{"formula": "β-Ga2O3", "sg": "C2/m", "case": "Be on Ga's site next to F on O's site, charge +1, spin 1/2, on the Ga site with 4 O at a mean 1.84 Å and the O site with 3 Ga at a mean 1.91 Å, about C1 symmetry, nucleus: Ga with 6 O at 1.91 to 2.13 Å, 2.13 Å from the atom with the most spin", "xc": "HSE", "⁶⁹Ga quadrupole coupling constant [MHz]": 17.2, "quadrupole asymmetry parameter": 0.80, "net unpaired spin inside the atomic Voronoi polyhedron [electrons]": -0.006, "s contribution to the site's PAW-sphere spin magnetisation [electrons]": -0.002, "p-orbital spin population in the atom's PAW sphere [electrons]": -0.004, "atomic d spin population ρ_d (PAW sphere) [electrons]": -0.001}